Formula  Space group  System  Theory  Remark  Result
amorphous In-Zn-O with In:Zn = 5:1  -  O atom (bonded to 3 In and 1 Zn; 2.75 Å from the defect) at interstitial H (charge -1; as H on metal; nearest metals In at 1.9 Å, In at 1.9 Å, In at 2.1 Å, In at 3.0 Å and In at 3.2 Å)  LAK on r2SCAN geometries  such values missed their lab check; a learned potential made the glass; usually not the lowest form at this charge  quadrupole coupling C_Q of ¹⁷O 2.47 MHz
a-Al₂O₃ (7.2 OH/nm²)  -  1-octanethiol adsorbed, surface cell area 2.22 nm²  transition-state theory on r2SCAN+rVV10  not checked against measurements; one patch of a glass that a learned potential made; the slab has a lower form  Arrhenius activation energy of molecular desorption (250 °C) 1.20 eV; log10 of the prefactor of molecular desorption in s⁻¹ (250 °C) 19.5; log10 of the rate constant of molecular desorption in s⁻¹ (150 °C) 5.2; log10 of the rate constant of molecular desorption in s⁻¹ (250 °C) 7.9; log10 of the rate constant of molecular desorption in s⁻¹ (350 °C) 9.8; log10 of the rate constant of molecular desorption in s⁻¹ (450 °C) 11.1
w-GaN:Nd with Nd at 8.33% of cation sites  -  zero stress, single Ga₄₄Nd₄N₄₈ SQS, homogeneous polarization switching via the nonpolar h-BN-like phase  DFT (LDA)  not checked against measurements  switching barrier 420.7 meV per formula unit; energy of the reversed state relative to the start, with the dopants left in place 0.8 meV per formula unit; spontaneous polarization (half the charge switched along c) 128.9 μC/cm²
amorphous HfO2 with 6.7 OH per nm²  -  reaction O-H* + Hf(OtBu)4 → O-Hf(OtBu)3* + tBuOH (Hf(OtBu)4 = tetrakis(tert-butoxo)hafnium) at a full inhibitor layer of trimethoxy(propyl)silane (bound by Si(nPr)(OMe)3 + H* → SiC5H13O2* + CH4O; 2.5 per nm²), less one molecule per cell,, 1.19 nm² cell, gas at 10 Pa  transition-state theory on r2SCAN+rVV10  not checked against measurements; from a constrained structure, not a true saddle; one patch of a glass that a learned potential made; the top may be a constrained point on the way into the layer; with estimated vibrations  log10 of the reverse rate constant in s⁻¹ (250 °C) 7.7; log10 of the reaction probability per collision (250 °C) -12.5
amorphous-phase Ga₂O₃  -  O atom (bonded to 3 Ga; 3.81 Å from the defect) (the lower in coupling of 2 such) at interstitial H (charge +1; as a hydroxyl; nearest metals Ga at 2.3 Å, Ga at 2.4 Å, Ga at 2.5 Å, Ga at 2.7 Å and Ga at 3.1 Å)  DFT (r2SCAN)  such values missed their lab check; a learned potential made the glass  quadrupole coupling C_Q of ¹⁷O -3.70 MHz; field-gradient asymmetry η 0.71
dissociation of adsorbed CH₂OH into adsorbed CH₂ and OH on the Si-terminated NbSi₂(101̄2) surface  -  -  harmonic transition-state theory on rev-vdW-DF2  this method missed its lab check on barriers  log10 of the forward rate constant in s⁻¹ (200 °C) 5.7; log10 of the forward rate constant in s⁻¹ (300 °C) 7.1; log10 of the forward rate constant in s⁻¹ (400 °C) 8.0; log10 of the backward rate constant in s⁻¹ (300 °C, per site at unit coverages) -6.3
formation of the H⁺ fragment ion from gaseous GaHCl⁺ by neutral loss of GaCl  -  -  ωB97M-V//ωB97X-D3(BJ)  not checked against measurements  dissociation energy at 0 K 6.86 eV
C15 ZrMo2  Fd-3m  -  DFT (r2SCAN)  not checked against measurements  squared Drude plasma energy 26.0 eV²
HNMe2 adsorbed on fluorinated rutile SnO2(110), with 4.7 terminal F and 4.7 bridging F per nm²  -  non-dissociative adsorption, θ = 0.78 nm⁻²  rev-vdW-DF2//r2SCAN+rVV10  not checked against measurements; the gap nearly closes, so it's sensitive to the cell and method; depends on the slab's thickness  adsorption energy (negative if bound) -1.28 eV
O vacancy in the interfacial region of orthorhombic Hf₀.₅Zr₀.₅O₂(100) on amorphous SiO₂  -  5.0 Å into the amorphous SiO2 from interface 1, total charge 0, reaction: Si-Si + H2 → Si-H + H-Si  DFT (r2SCAN)  one path at one site in one model; may include a change elsewhere in the stack; only H's modes are counted; not checked against measurements  zero-point correction to the forward barrier (with hydrogen) 0.074 eV; zero-point correction to the forward barrier (with deuterium) 0.052 eV; zero-point correction to the reverse barrier (with hydrogen) -0.101 eV; zero-point correction to the reverse barrier (with deuterium) -0.072 eV; zero-point correction to the reaction energy (with hydrogen) 0.175 eV; zero-point correction to the reaction energy (with deuterium) 0.124 eV
thermal ALD of NiAl on Al/Ni-terminated NiAl(110) from Ni(iPr-dad)2, then AlCl3, then H2  -  doses: 10 Pa for 2 s then 100 Pa for 10 s then 100 Pa for 10 s, with 5 s purges, iPr-dad: 1,4-diisopropyl-1,4-diazabutadiene  a mean-field microkinetic model on rev-vdW-DF2 (worse than guessing on published processes)  this model missed its lab check; the model has no sink for the precursor's carbon, so any that stays limits growth; no growth of NiAl, with solid AlN favoured; that may be false, as this functional puts deposition too far uphill; not yet steady  net Al growth per cycle (200 °C) 0.00 atoms/nm²; net Ni growth per cycle (200 °C) 0.00 atoms/nm²; net Al growth per cycle (300 °C) 0.026 atoms/nm²; net Ni growth per cycle (300 °C) 0.017 atoms/nm²
Si₃Ge (P-4m2) with 12.5% of the Ge atoms replaced by P (1.5×10²¹ cm⁻³)  -  atomically ordered alloy, neutral dopants on a regular lattice, r2SCAN cell of the dopant-free crystal, SOC off  TASK on r2SCAN geometries  not checked against measurements  number of free electrons per dopant 1
pre-abstraction complex for SnCl₂ + H → SnCl + HCl (gas phase)  -  multiplicity = 2  PW6B95-D3(BJ)//ωB97X-D3(BJ)  not checked against measurements  enthalpy at 298 K relative to the separated reactants -96.7 kJ/mol
Si dangling bond (backed by two Ge and one O) with added H near the interface of HfO2/SiO2 on Si0.75Ge0.25(001) strained to Si  -  0.4 Å into the Si₀.₇₅Ge₀.₂₅ from interface 4, lower (001) face of Si₀.₇₅Ge₀.₂₅ against SiO₂  DFT (r2SCAN)  one site in one model; shallow levels aren't counted; a lower structure may be missing  stable charge across the gap of Si0.75Ge0.25 0.00 e
intermediate in the aqueous cleavage of the Si-C bond of Si(OH)3-CH2SiH3 (a cluster model of SiC or SiCO) by NH2O⁻  -  3 further explicit waters, etchant at 1 mol/L, associative path; at this point: adduct  ωB97M-V/SMD//B3LYP-D4  -  Si-C Wiberg bond order (bond to the leaving group) 0.72; intrinsic atomic orbital charge on the central Si 1.76 e; intrinsic atomic orbital charge on the leaving C -1.11 e
N at O's lattice site in an m-HfO₂(010) stack between Pt(111) electrodes  -  9.7 angstrom from the electrode's outer atomic plane at interface no. 1, inside monoclinic HfO₂, bonding partners 3 Hf, 9.4×10¹³ per square centimetre  LAK  one site in one model; includes a false magnetism of the electrode; not checked against measurements  formation energy at the electrode's Fermi level (against N2 molecules and O2 molecules) 4.74 eV
atomic H adsorbed on hydroxylated monoclinic ZrO2(001), with 7.5 bridging OH per nm²  -  coverage 0.93 per nm²  r2SCAN+rVV10  not checked against measurements  adsorption energy (negative if bound) -0.87 eV; adsorption energy (against half a free H2 molecule) 1.46 eV
an N dangling bond (backed by two Si) near the interface of Si3N4 on the polar faces of GaN  -  2.7 Å into the amorphous Si3N4 from interface 1, the Ga face, (0001), of GaN against Si3N4, total charge 0, reaction: N-H + H′2 → N-H′ + HH′  hybrid DFT (HSE06)  one path at one site in one model; the bonds that change differ from those named; an end point may not be fully relaxed; more than one step, with one saddle converged; not checked against measurements  reverse barrier 1.30 eV
AuAl  P21/m  0.2 at.% excess Al, cell with β = 92°  RPBE + transition-state theory with r2SCAN vibrations  the same calculation in r2SCAN missed its lab check on diffusion in compounds; a lower path may exist  Arrhenius activation energy at 300 °C of the net-transport (not tracer) diffusivity of Al (across (100)) 1.78 eV; log10 of the net-transport (not tracer) diffusivity of Al in cm²/s at 100 °C (across (100)) -22.0; log10 of the net-transport (not tracer) diffusivity of Al in cm²/s at 300 °C (across (100)) -15.0; log10 of the net-transport (not tracer) diffusivity of Al in cm²/s at 400 °C (across (100)) -12.7
F adatom on clean Cu(110)  -  adsorbate loading of 0.93 per nm²  RPBE  -  shortest bond from adsorbate F to surface Cu 1.99 Å
Ag at an Ta site in a-Ru₅₀Ta₅₀  -  site-averaged  DFT (r2SCAN)  this method missed its lab check; a learned potential made the glass; only 2 sites gave a value; sites were chosen for an easy hop of the host's atom  activation energy of the vacancy hop relative to Ta's own (barrier difference less binding) -0.27 eV
α-cristobalite SiO2(101) with 4.9 single silanols per nm²  -  reaction O-H* + Si2H6 → O-SiH2(SiH3)* + H2 (first ligand exchange), 1.63 nm² cell  RPBE//r2SCAN+rVV10  r2SCAN+rVV10 missed its lab check on barriers  activation barrier (from the adsorbed state) 1.63 eV; transition-state energy (relative to the separated reactants) 1.89 eV; reverse barrier (from the adsorbed products) 2.23 eV; overall barrier (largest rise from any state to a later one, desorption included) 1.89 eV
TiRuGe  Ima2  r2SCAN structure, axes c < a < b  HSE06 + Boltzmann transport with a constant mean free path  the same calculation in r2SCAN missed its lab check; so anisotropic that a polycrystal's value can lie far from the mean  ordinary weak-field Hall coefficient at 295 K (negative if electron-like) (field along a) 0.697 ×10⁻¹⁰ m³/C; ordinary weak-field Hall coefficient at 295 K (negative if electron-like) (field along b) 16.2 ×10⁻¹⁰ m³/C; ordinary weak-field Hall coefficient at 295 K (negative if electron-like) (field along c) -10.7 ×10⁻¹⁰ m³/C; ordinary weak-field Hall coefficient at 295 K (negative if electron-like) (averaged over directions) 2.06 ×10⁻¹⁰ m³/C
the gas-phase reaction GaCl2(OtBu) → GaCl2(OH) + Me2C=CH2  -  -  PBE0-D3(BJ)  -  magnitude of the transition state's imaginary frequency 1283 cm-1; C-H distance in the transition state (breaking bond) 1.258 Å; O-C distance in the transition state (breaking bond) 2.177 Å; O-H distance in the transition state (forming bond) 1.390 Å